DFT results

formula; case; functional; remark; minimum C-Ta distance between adsorbate C and surface Ta [Å]
Pt(MeCp)Me3 adsorbed on bare θ-TaN(0001), ending in Ta; coverage 1.12 per nm², intact; rev-vdW-DF2; "partly dissociated, with a bond stretched by over 18%; the surface is metastable, as it has a lower form; at best metastable, as a reacted form is lower in r2SCAN+rVV10"; 2.12